DFT results

* rhombohedral Bi(10-11), film 15.1 angstroms in thickness: PBE+D4 (remark: doubtful) electronic DOS in a window of about ±0.2 eV centered on the Fermi energy 0.162 states/eV per atom
* CsCl-type LiHg(110), film 4.6 angstroms in thickness: MACE-MPA-0 (machine-learned potential) γ_surf 0.50 J m-2